First-principles data

HSE06 predicts that Bi$_{2}$GdLaY$_{2}$ (space group C2/m) has a calculated bandgap energy of 0.00 eV.
evGW0@PBEsol gives Li$_{3}$NbO$_{4}$ (lithium orthoniobate) (space group I4/mmm) (at a pressure of 1.5 GPa) a calculated bandgap energy of 3.20 eV.
M08-SO gives CdInSSb (space group R3m) a calculated bandgap energy of 1.05 eV.
HSE06 predicts that Ge$_{2}$NbSi$_{4}$Ta$_{2}$ (space group C222) has a calculated bandgap energy of 0.00 eV.